First-principles data

DFT-r2SCAN gives Li4RuIrO6 (C2) a sizes of spin moments (with spin-orbit coupling, Ru) of 1.39 μB and a sizes of spin moments (with spin-orbit coupling, Ir) of 0.32 μB.

DFT-r2SCAN predicts that Zr2Co2Ir2ZnIn (P-4m2) has a sizes of spin moments (with spin-orbit coupling, Co) of 1.45 μB.

r2SCAN+U gives RbCa2NpBr8 (P2/m) a sizes of spin moments (with spin-orbit coupling, Np) of 3.65 μB and a net spin moment (with spin-orbit coupling) of 3.89 μB per formula unit.

r2SCAN+U predicts that Rb3Na2PuF9 (P-3m1) has a sizes of spin moments (with spin-orbit coupling, Pu) of 3.34 μB and a net spin moment (with spin-orbit coupling) of 3.84 μB per formula unit.

r2SCAN+U predicts that monoclinic UO(AsO4) (C2/c, no. 15) has a sizes of spin moments (with spin-orbit coupling, U) of 0.83 μB.

r2SCAN+U gives LiCuPu2O8 (Cmmm) a sizes of spin moments (with spin-orbit coupling, Cu) of 0.62 μB, a sizes of spin moments (with spin-orbit coupling, Pu) of 1.42 μB and a sizes of spin moments (with spin-orbit coupling, O) of 0.10 μB.

r2SCAN+U gives monoclinic Ac2ScMoO6 (P2_1/c, no. 14) a sizes of spin moments (with spin-orbit coupling, Mo) of 1.71 μB.

r2SCAN+U+rVV10 gives RbCu2SnCl8 (P-1) a sizes of spin moments (with spin-orbit coupling, Cu) of 0.32 μB.

DFT-r2SCAN predicts that trigonal TaMn8Ru3 (P3m1, no. 156) has a sizes of spin moments (with spin-orbit coupling, Ta) of 0.19 μB and a sizes of spin moments (with spin-orbit coupling, Ru) of 0.11 μB.

DFT-r2SCAN gives CrMn2Ir (P4/mmm) a sizes of spin moments (with spin-orbit coupling, Cr) of 3.15 μB, a sizes of spin moments (with spin-orbit coupling, Mn) of 3.68 μB, a sizes of spin moments (with spin-orbit coupling, Ir) of 0.48 μB and a net spin moment (with spin-orbit coupling) of 4.53 μB per formula unit.

DFT-r2SCAN gives monoclinic Y2Ag2NpS6 (C2/m, no. 12) a sizes of spin moments (with spin-orbit coupling, Np) of 2.78 μB.

DFT-r2SCAN predicts that tetragonal Fe2PtAu (P4/mmm, no. 123) has a sizes of spin moments (with spin-orbit coupling, Fe) of 3.22 μB, a sizes of spin moments (with spin-orbit coupling, Pt) of 0.39 μB and a net spin moment (with spin-orbit coupling) of 6.62 μB per formula unit.

DFT-r2SCAN gives tetragonal MgIrTaO6 (P4_2nm, no. 102) a sizes of spin moments (with spin-orbit coupling, Ir) of 0.67 μB.

DFT-r2SCAN predicts that monoclinic VSbS2 (C2/c, no. 15) has a sizes of spin moments (with spin-orbit coupling, V) of 1.58 μB.

DFT-r2SCAN gives tetragonal VIr3Ga2 (P4/mmm, no. 123) a sizes of spin moments (with spin-orbit coupling, V) of 0.83 μB.

DFT-r2SCAN predicts that triclinic CsHgPd2F8 (P-1, no. 2) has a sizes of spin moments (with spin-orbit coupling, Pd) of 0.28 μB and a net spin moment (with spin-orbit coupling) of 0.97 μB per formula unit.

DFT-r2SCAN predicts that Co2Sn3 (P63/mmc) has a sizes of spin moments (with spin-orbit coupling, Co) of 1.10 μB.

r2SCAN+U+rVV10 gives monoclinic Tl4FeCl6 (Cc, no. 9) a sizes of spin moments (with spin-orbit coupling, Fe) of 3.47 μB.

DFT-r2SCAN predicts that monoclinic K3PaV2S6 (C2/m, no. 12) has a sizes of spin moments (with spin-orbit coupling, V) of 2.30 μB.

r2SCAN+rVV10 gives rhombohedral Tl3Y3PaS8 (R-3m, no. 166) a sizes of spin moments (with spin-orbit coupling, Pa) of 0.80 μB.

DFT-r2SCAN predicts that La3Ni6Rh2Pt (R-3m) has a sizes of spin moments (with spin-orbit coupling, Ni) of 0.34 μB, a sizes of spin moments (with spin-orbit coupling, Rh) of 0.43 μB and a net spin moment (with spin-orbit coupling) of 2.30 μB per formula unit.

r2SCAN+U+rVV10 gives monoclinic MnAl2I4Br4 (C2/m, no. 12) a sizes of spin moments (with spin-orbit coupling, Mn) of 4.59 μB.

DFT-r2SCAN predicts that orthorhombic Hf2Ti4In2C (Immm, no. 71) has a sizes of spin moments (with spin-orbit coupling, Ti) of 0.34 μB.

r2SCAN+rVV10 gives orthorhombic GaCrTe3 (Pnma, no. 62) a sizes of spin moments (with spin-orbit coupling, Cr) of 3.18 μB and a net spin moment (with spin-orbit coupling) of 3.01 μB per formula unit.

DFT-r2SCAN predicts that Ca5NpN5 (C2/m) has a sizes of spin moments (with spin-orbit coupling, Np) of 1.09 μB and a net spin moment (with spin-orbit coupling) of 1.00 μB per formula unit.

DFT-r2SCAN gives tetragonal WFeRhPt (I-4m2, no. 119) a sizes of spin moments (with spin-orbit coupling, W) of 0.35 μB, a sizes of spin moments (with spin-orbit coupling, Fe) of 2.94 μB, a sizes of spin moments (with spin-orbit coupling, Rh) of 0.15 μB and a net spin moment (with spin-orbit coupling) of 2.61 μB per formula unit.

DFT-r2SCAN gives Co2Ir (Pnma) a sizes of spin moments (with spin-orbit coupling, Co) of 2.09 μB, a sizes of spin moments (with spin-orbit coupling, Ir) of 0.76 μB and a net spin moment (with spin-orbit coupling) of 4.75 μB per formula unit.

r2SCAN+rVV10 gives TlPb2NpBr8 (P2/m) a sizes of spin moments (with spin-orbit coupling, Np) of 3.62 μB and a net spin moment (with spin-orbit coupling) of 3.88 μB per formula unit.

DFT-r2SCAN predicts that VFeRuPt (Pmmm) has a sizes of spin moments (with spin-orbit coupling, V) of 1.40 μB, a sizes of spin moments (with spin-orbit coupling, Fe) of 3.11 μB, a sizes of spin moments (with spin-orbit coupling, Ru) of 0.87 μB, a sizes of spin moments (with spin-orbit coupling, Pt) of 0.17 μB and a net spin moment (with spin-orbit coupling) of 2.49 μB per formula unit.

DFT-r2SCAN predicts that hexagonal Sr3IrN3 (P6_3/m, no. 176) has a sizes of spin moments (with spin-orbit coupling, Ir) of 0.16 μB and a net spin moment (with spin-orbit coupling) of 0.79 μB per formula unit.

r2SCAN+U gives trigonal NiCoPuO6 (P-31c, no. 163) a sizes of spin moments (with spin-orbit coupling, Ni) of 1.68 μB, a sizes of spin moments (with spin-orbit coupling, Pu) of 1.15 μB and a net spin moment (with spin-orbit coupling) of 2.94 μB per formula unit.

DFT-r2SCAN gives Hf4CoNiAs2 (Pm) a sizes of spin moments (with spin-orbit coupling, Co) of 0.85 μB.